r2SCAN+rVV10 gives the reaction Si-O + HCl → Si-Cl + H-O of one molecule with one Si-O bond in amorphous SiOCN with 11 at.% H (Si40O40N18C10H14 model) (at one 1.6 Å bond picked as typical, with the attacked Si bonded to 4 O, and the leaving O to 2 Si at an angle of 142° to the bond, in the product) (remark: the glass is a bond-switching model; the attacked bond doesn't fully break) a Bader atomic charge Q of the attacked silicon centre of 3.20 e, a Bader charge q(O) of the leaving atom of -1.56 e, a q_Bader(Cl of the molecule) of -0.75 e and a Bader charge on the transferred H atom of 0.68 e. HSE06 predicts that Al(Sc)–Va(Sc) in C-type Sc2O3 (in its lowest form at each charge) (remark: the pair may not be bound; not checked against measurements) has a shift of the defect formation energy on -1.5% hydrostatic volume change, q = -3, Fermi level pinned at the valence band maximum of 35 meV, a shift of the defect formation energy on +1.5% hydrostatic volume change, q = -3, Fermi level pinned at the valence band maximum of -52 meV, a change in defect formation energy at -2% biaxial strain in the (001) plane, most favorable orientation, charge state -3, Fermi level at the VBM of -214 meV, a change in defect formation energy at +2% biaxial strain in the (001) plane, most favorable orientation, charge state -3, Fermi level at the VBM of -431 meV, a ΔE_form (-1% strain, uniaxial stress ∥ [110], q = -3, E_F at VBM, most stable orientation) of -85 meV and a ΔE_form (+1% strain, uniaxial stress ∥ [110], q = -3, E_F at VBM, most stable orientation) of -123 meV. r2SCAN+rVV10 predicts that one triplet O2 molecule in a-Al2O3 (at one cell's lowest site, centred 2.31 Å from the nearest atom of the undisturbed glass, closest contact O to Al 2.39 Å, at rest) (remark: a learned potential made the glass; the search can miss sites where the gas takes an electron or reacts) has an overall charge on the molecule by Bader partitioning of -0.20 e, a spin moment on the molecule normalized to the free-molecule value of 0.92, a guest molecule bond length of 1.234 angstrom, a maximum host-atom displacement of 0.30 angstrom and a glass strain energy of 0.19 eV. r2SCAN+rVV10 on rev-vdW-DF2 geometries gives an ordered monolayer of the sulfonic acid C12H26O3S (R-SO3H → RSO3* + H*, R = dodecyl, H* on a surface anion) on bare tetragonal SrTiO3(001), TiO2-ended (remark: not checked against measurements; a small difference, which magnifies errors) a reaction energy ΔE_r per molecule inserted into the monolayer (from 2.20 to 3.30 molecules/nm², negative if downhill) of -4.3 eV and a reaction energy ΔE_r per molecule inserted into the monolayer (from 3.30 to 4.95 molecules/nm², negative if downhill) of -1.8 eV. HSE06 on r2SCAN geometries predicts that a Ga atom (bonded to 4 O; 2.73 Å from the defect) at an O vacancy holding one H (charge -1; as H on metal; the missing O was bonded to 3 Ga; nearest metals Ga at 1.6 Å, Ga at 1.7 Å, Ga at 2.1 Å, Ga at 3.4 Å and Ga at 3.5 Å) in amorphous In-Ga-Zn-O (In:Ga:Zn = 1:4:1) (remark: such values missed their lab check; a learned potential made the glass; metals trap two of the electrons, and in HSE06 such forms are almost never as stable as charge +1) has a ⁷¹Ga quadrupolar coupling constant C_Q of 15.7 MHz. r2SCAN with HSE06 band edges predicts that a Zn(Dy) center in cubic Dy2O3 (on the 8a site with 6 O neighbours at a mean 2.28 Å, in the growth that favours it most, with chemical potentials relative to the elements of -2.18 eV for Zn and -7.83 eV for Dy) (remark: the guest's 4f shell is frozen; not checked against measurements) has a formation energy E_f of the defect with charge -2 for a Fermi level at the top of the valence band of 9.56 eV. r2SCAN on HSE06 geometries predicts that Mo(In)–Va(In) in bixbyite In2O3 (Ia-3) (charge +1, spin 1/2, on the In site with 6 O at a mean 2.18 Å and the In site with 6 O at a mean 2.19 Å, about C1 symmetry, nucleus: In with 6 O at 2.11 to 2.27 Å, 2.22 Å from the atom with the most spin) (remark: this charge is never the stable one; the isotropic part lacks core polarization) has an A_iso(¹¹⁵In) of -80.6 MHz and an anisotropic ¹¹⁵In hyperfine interaction constant b (A∥ = a + 2b) of -2.74 MHz. LC-ωPBE-D3(BJ)/SMD//B3LYP-D4 predicts that the aqueous cleavage of the Si-O bond of Si(OH)3-OC(O)CH3 (a cluster model of deposited SiO2) by water (3 further explicit waters, in pure water, associative path) (remark: this method missed its lab check; no saddle was found, so a constrained structure stands in for it) has a ΔG_TS2 (Si-O breaking + H transfer, T = 25 °C, relative to the free reactants) of 43.5 kJ mol⁻¹. r²SCAN gives vacancy-mediated migration of zinc in Nb1 Si2 (P6_222) (on Si's site, paired with a vacancy of Si) (remark: not checked against measurements; activation energies built on it missed their lab check) an E_m along [001] of 0.84 eV, an upper bound on the barrier to 3D long-range migration, E_m of 0.89 eV and an E_saddle,max (solute hops) − E_min (solute–vacancy pair) of 0.82 eV. LAK on r2SCAN geometries predicts that AlSb (F-43m) at 6.25% Ge occupancy of the Sb site (1.1×10²¹ Ge atoms per cm³) (periodic array of neutral dopants, at the undoped r2SCAN+rVV10 lattice, no spin-orbit coupling) (remark: the same calculation in HSE06 missed its lab check) has a hole optical effective mass of 0.445 m_0 and a Drude plasma frequency of 1.82 eV. binary-encounter-Bethe (BEB) theory on Hartree-Fock orbitals with an ωB97M-V threshold predicts that gaseous AlMe2(SiMe3) (name: dimethyl(trimethylsilyl)aluminium) (remark: this method missed its lab check) has a maximum total electron-impact ionization cross section of 21.6 Å². ωB97X-D3(BJ) predicts that the reaction of HfCl2F2 with HF to form HfClF3 and HCl in the gas phase has an entropy change from separated reactants to the transition state on the singlet potential energy surface at 298 K and 1 bar of -137.3 J/(mol K) and a ZPE contribution to ΔH‡ relative to the separated reactants on the singlet surface of -3.4 kJ mol⁻¹. r²SCAN gives an O atom (bonded to 3 Ga; 2.48 Å from the defect) at an O vacancy (charge +2; the missing O was bonded to 3 Ga; nearest metals Ga at 1.8 Å, Ga at 2.0 Å, Ga at 2.4 Å, Ga at 3.2 Å and Ga at 3.2 Å) in amorphous GaZnO_x (Ga/Zn = 5/1) (remark: such values missed their lab check; a learned potential made the glass) a ¹⁷O C_Q of 6.24 MHz and an EFG asymmetry parameter η of 0.02. RPBE//r2SCAN+rVV10 gives the reaction O-H* + Mn(MeCp)(CO)3 → O-Mn(CO)3* + MeCpH (first ligand exchange) on α-cristobalite SiO2(101) with 4.9 single silanols per nm² (1.63 nm² cell) (remark: r2SCAN+rVV10 missed its lab check on barriers; a higher saddle may lie on the way) an E_a from the adsorbed state of 2.37 eV, an E_TS relative to separated reactants of 2.57 eV, a barrier for the back reaction of the adsorbed products of 0.39 eV and an effective energy barrier including the desorption step (largest climb from any state to any later state) of 2.57 eV. PBEsol ΔSCF on r2SCAN+rVV10 geometries predicts that a C atom (bonded to O and Ni, and to Ni of the surface; one of 2 alike) of intact adsorbed Ni(CO)4 on pristine NiSi(010) in the Pnma setting with b as the smallest lattice parameter (coverage 0.89 per nm²) (remark: not checked against measurements; the thin slab distorts; the surface is metastable, as it has a lower form; partly dissociated, with a bond stretched by over 18%; at best metastable, as a reacted form is lower) has a C 1s BE shift (adsorbate-free surface WF added, ref. C bound to O and Ni in Ni(CO)4 gas) of -3.15 eV. HSE06-D3(BJ)//r2SCAN+rVV10 predicts that the ligand transfer F* + AlCl(CH3)2 → Cl* + AlF(CH3)2, which hands Cl to a top Al atom (originally bonded to 5 F; already with 1 Cl in place of as many F) on alpha-AlF3 (01-12), 5-fold coordinated site (1.92 nm² cell) (remark: not checked against measurements; other bonds change too) has a pre-reaction adsorption energy, negative for a bound state of -1.75 eV.